We ran DFT (PBEsol) on the band of the symmetric C-H stretch of CH2 bonded to C and Si (one mode per cell) at the reacting site before the step O-H* + O-Si(nPr)Cl2* → (O)2Si(nPr)Cl* + HCl (earlier: Si(nPr)Cl3 binds at O-H and loses Cl as HCl) on amorphous SiO2 with 4.1 OH per nm² (1.5 nm² cell) (remark: one small patch, and a learned potential made the glass) and found that its bond length averaged over the stretching bonds is 1.109 Å.